First-principles data

Sr2CaMoO6 in P21/c, (001) surface / r²SCAN / surface energy 1.0 J/m²
AgIn2AsSe2 in I-4m2, (001)-oriented surface / r2SCAN+rVV10 / surface energy 0.3 J/m²
CdZn3O4 in Pmn21, (230)-oriented surface / r²SCAN / surface energy 1.1 J/m²
Ni2Al2Si in P-3m1, (10-10)-oriented surface, non-spin-polarized / r²SCAN / surface energy 1.7 J/m²
TiVMo in P3m1, (21-30)-oriented surface / r²SCAN / surface energy 2.5 J/m²
TlBa2InO5 in Ima2, (010)-oriented surface / r²SCAN (remark: may be polar) / surface energy 1.2 J/m²
Mg2Al2Si6C7O3 in P-3m1, (01-12)-oriented surface / r2SCAN+rVV10 / surface energy 3.0 J/m²
ScInAl2O6 in P21/m, (100)-oriented surface / r²SCAN / surface energy 1.7 J/m²